V_O defect in the interface region of a-HfO$_2$ on a-InGa$_3$Zn$_2$O$_8$, 5.0 Å from interface 1 in a-InGa$_3$Zn$_2$O$_8$, coordinated by 2 Ga and 1 Zn by hybrid DFT (HSE06) (remark: one site in one model) => net spin magnetic moment in charge state +2 0.00 μB, minimum Ga-Zn distance across the vacancy (q = +2) 4.28 angstrom